| Crystal | Space group | System | Method | Density of states within about 0.2 eV of the Fermi energy [states/eV per atom] |
|---|---|---|---|---|
| α-iron disilicide(001) surface | - | d_slab = 5.1 Å | DFT (PBEsol) | 0.566 |
| MgPt2Al(110) surface | P4/mmm | d_slab = 6.1 Å | hybrid DFT (HSE06) | 0.357 |